First-principles data

Task: estimate the DFT (PBEsol) result for 2H-SiC (P6₃mc) (uniaxially strained by +0.5% along [11-20]).
Answer: frequency of the lowest Γ-point optical mode (negative values denote imaginary frequencies) 253.2 cm^-1, lattice thermal conductivity (κ_xx + κ_yy + κ_zz)/3 at 300 K 479.2 W/mK, in-plane (⊥ c) lattice thermal conductivity at 300 K 504.2 W/mK, c-axis κ_lat at 300 K 429.2 W/mK and average lattice thermal conductivity of the isotopically pure crystal at 300 K 540.9 W/mK
As measured, SiC (4H, P63mc) has a thermal conductivity of 4.9 W/(cm K) (very high purity, lightly n-type). As measured, unstrained SiC (4H, P63mc) has a thermal conductivity of 345 W/(m K) (single crystal, along c, 300 K, semi-insulating). As measured, unstrained SiC (α, P63mc) has a thermal conductivity of 490 W/(m K) (in the basal plane).

Q: What does r2SCAN+D3(BJ) give for CrSiTe₃ (R-3) (uniaxially strained by +2.4% along [1-100])?
A: The frequency of the lowest Γ-point optical mode (negative values denote imaginary frequencies) is 79.09 cm^-1.

Q: What does rVV10 give for ThSe₂Cl₂ (C2/m) ((001) biaxial strain, ε = +3%)?
A: The frequency of the lowest Γ-point optical mode (negative values denote imaginary frequencies) is 39.89 cm^-1.

Task: estimate the SevenNet-0 (machine-learned potential) result for Au₂CuSn (R3m) ((10-10) biaxial strain, ε = -0.5%).
Answer: frequency of the lowest Γ-point optical mode (negative values denote imaginary frequencies) 58.02 cm^-1

Q: What does DFT (PBEsol) give for ordered Mg₀.₇₅Zn₀.₂₅O (Cmmm) ((001) biaxial strain, ε = -1%)?
A: The frequency of the lowest Γ-point optical mode (negative values denote imaginary frequencies) is 160.5 cm^-1, the lattice thermal conductivity (κ_xx + κ_yy + κ_zz)/3 at 300 K is 21.06 W/mK and the average lattice thermal conductivity of the isotopically pure crystal at 300 K is 21.95 W/mK.

Q: What does DFT (PBEsol) give for Cs₂TeI₆ (Fm-3m)?
A: The frequency of the lowest Γ-point optical mode (negative values denote imaginary frequencies) is 11.98 cm^-1, the ε_∞ (isotropic average) is 5.941, the static refractive index n(0) averaged over directions is 2.438 and the optical anisotropy Δn (n_e − n_o) is 0.000.

Task: estimate the DFT (PBEsol) result for Cs₂SrI₃Cl (Immm).
Answer: frequency of the lowest Γ-point optical mode (negative values denote imaginary frequencies) -28.79 cm^-1, ε_∞ (isotropic average) 2.996 and static refractive index n(0) averaged over directions 1.731

Q: What does DFT (PBEsol) give for VW2CN2 (C2) (at 10 GPa)?
A: The frequency of the lowest Γ-point optical mode (negative values denote imaginary frequencies) is 232.9 cm^-1.

Task: estimate the rVV10 result for 2H-NbS₂.
Answer: frequency of the lowest Γ-point optical mode (negative values denote imaginary frequencies) 32.36 cm^-1

Q: What does r2SCAN meta-GGA give for ordered Mg₀.₅Cd₀.₅Se (R3m)?
A: The frequency of the lowest Γ-point optical mode (negative values denote imaginary frequencies) is 45.10 cm^-1, the lattice thermal conductivity (κ_xx + κ_yy + κ_zz)/3 at 300 K is 8.064 W/mK, the in-plane (⊥ c) lattice thermal conductivity at 300 K is 8.691 W/mK and the average lattice thermal conductivity of the isotopically pure crystal at 300 K is 8.369 W/mK.

Task: estimate the DFT (PBEsol) result for ordered SrZn₀.₅Cd₁.₅SnSi (C2) (keeping the Sr₂ZnCd₃Ge₂Si₂ lattice).
Answer: frequency of the lowest Γ-point optical mode (negative values denote imaginary frequencies) -63.84 cm^-1

Task: estimate the r2SCAN meta-GGA result for Ca₄YScTe₆ (C2/m).
Answer: frequency of the lowest Γ-point optical mode (negative values denote imaginary frequencies) 71.07 cm^-1

Task: estimate the r2SCAN meta-GGA result for MgTe (R3m) (at 1 GPa).
Answer: frequency of the lowest Γ-point optical mode (negative values denote imaginary frequencies) 35.70 cm^-1, lattice thermal conductivity (κ_xx + κ_yy + κ_zz)/3 at 300 K 11.58 W/mK, in-plane (⊥ c) lattice thermal conductivity at 300 K 11.57 W/mK, c-axis κ_lat at 300 K 11.60 W/mK and average lattice thermal conductivity of the isotopically pure crystal at 300 K 12.08 W/mK

Task: estimate the DFT (PBEsol) result for Ta4Au (Fmmm) (-1% biaxial strain in the (010) plane).
Answer: frequency of the lowest Γ-point optical mode (negative values denote imaginary frequencies) 22.03 cm^-1

Task: estimate the r2SCAN meta-GGA result for CsRbOsO₂F₄ (Cm).
Answer: frequency of the lowest Γ-point optical mode (negative values denote imaginary frequencies) 55.49 cm^-1, ε_∞ (isotropic average) 2.570 and static refractive index n(0) averaged over directions 1.603

Task: estimate the DFT (PBEsol) result for CaAg₃Ga (I4mm).
Answer: frequency of the lowest Γ-point optical mode (negative values denote imaginary frequencies) 85.73 cm^-1